First-principles data

formula & space group & system & theory & remark & result \\
\hline
Mg2Pt6C & Fm-3m & - & PBEsol & - & volume per atom 14.4 Å3/atom \\
rhombohedral Al$_{4}$C$_{3}$ & - & -1% isotropic strain within the (10-10) plane & PBEsol & - & E(ε) − E(0) 2.632 meV per atom; half-trace of the in-plane stress tensor (compression negative) -3.700 GPa \\
trigonal Al$_{2}$BP$_{2}$As & P3m1 & -0.5% isotropic strain within the (10-10) plane & HSEsol & - & calculated electronic band gap 1.62 eV \\
tetragonal TiAuAl$_{2}$ & P4/mmm & - & HISS+SOC & - & calculated electronic band gap 0.00 eV \\
tetragonal SrIn$_{2}$Se$_{4}$ & I422 & with the lattice vectors of CaIn$_{2}$Se$_{4}$ & HSE06 & - & calculated electronic band gap 2.62 eV \\
tetragonal ordered ZnSe$_{0.5}$Te$_{0.5}$ & I-42d & - & PET-OMat-S+D3(BJ) (machine-learned potential) & - & single-crystal elastic constant C44 34.31 GPa; ν (Hill average) 0.310; longitudinal wave velocity of the polycrystalline aggregate 3.955 km/s; aggregate shear-wave velocity V$_{S}$ 2.077 km/s; elastic Debye temperature θ$_{D}$ 235.5 K \\
Zr2NbCo6Sn3 & Immm & - & PBEsol+DMFT & - & calculated electronic band gap 0.00 eV \\
tetragonal Ba$_{2}$SrLa$_{3}$Ca$_{6}$ & I4mm & (110) plane strained biaxially by +3%, remaining dimensions unchanged & PBEsol & - & lowest q = 0 optical phonon frequency ν$_{opt}$ (minus sign if imaginary) 32.31 1/cm \\
tetragonal RbMgTlF$_{4}$ & I4mm & -1.2% isotropic strain within the (001) plane & LDA & - & E(ε) − E(0) 2.179 meV per atom; half-trace of the in-plane stress tensor (compression negative) -1.630 GPa \\
orthorhombic ordered In$_{0.4}$Ga$_{0.6}$As$_{0.4}$Sb$_{0.6}$ & Imm2 & - & r²SCAN & - & volume per atom 28.7 Å3/atom \\
tetragonal Ta$_{2}$SiP$_{3}$ & P-4m2 & with the lattice vectors of Hf$_{2}$SiP$_{3}$ & TM & - & electronic DOS in a window of about ±0.2 eV centered on the Fermi energy 0.296 states/eV per atom \\
rhombohedral PbAlBHfSe$_{6}$ & R3 & - & PBEsol & doubtful & static dielectric constant 22.9 \\
monoclinic ZnC$_{2}$N$_{2}$S$_{2}$ & C2/m & - & LDA & - & calculated electronic band gap 3.04 eV \\
B19 TiAu & - & -1% isotropic strain within the (100) plane & HSE06 & - & calculated electronic band gap 0.00 eV \\
tetragonal B$_{2}$AsN & P-4m2 & - & MACE-MPA-0 (machine-learned potential) & doubtful: it relaxed to a cell whose proportions differ from the given one's by over 8% & lowest q = 0 optical phonon frequency ν$_{opt}$ (minus sign if imaginary) 313.4 1/cm \\
RhCu4Al5 & P4/m & - & PBEsol & - & electron-phonon resistivity at 300 K 10.4 uOhm cm \\
rhombohedral BaCu$_{2}$Al & R-3m & - & PET-MAD-S 1.6 (machine-learned potential) & - & volume per atom 23.1 Å3/atom \\
hexagonal SnNi$_{3}$Ge$_{2}$ & P6/mmm & - & r²SCAN & - & volume per atom 14.8 Å3/atom \\
tetragonal Ag$_{2}$CdSiTe$_{4}$ & I-42m & with the lattice vectors of Ag$_{2}$CdGeTe$_{4}$ & HSE06 & - & calculated minimum direct energy gap 1.048 eV \\
HgBe3STe3 & Amm2 & - & M06-2X & - & calculated electronic band gap 4.10 eV \\
A15 Nb$_{3}$Rh & - & - & SCAN & doubtful: it includes the strain energy of another functional's geometry & E$_{f}$ -0.35 eV/atom \\
LaAgZn2 & Fm-3m & - & HSE06 & - & calculated electronic band gap 0.00 eV \\
TaP & I41md & -0.8% uniaxial strain along [110] & PET-MAD-S 1.6+D3(BJ) (machine-learned potential) & - & volume per atom 15.4 Å3/atom \\
tetragonal RuIr & P4/mmm & - & SCAN & - & electronic DOS in a window of about ±0.2 eV centered on the Fermi energy 0.799 states/eV per atom; mean magnitude of the group velocity on the Fermi surface 7.660 10⁵ m/s \\